Computed values

When the reaction MoOBr4* → MoOBr3* + Br* on Mo(321) is calculated with rev-vdW-DF2, the Mo-Br distance in the transition state (breaking bond) is 3.46 Å, the magnitude of the transition state's imaginary frequency (rigid slab) is 29 cm-1, the net Bader charge on the adsorbate in the transition state is -1.95 e and the zero-point correction to the forward barrier is 0.00 eV.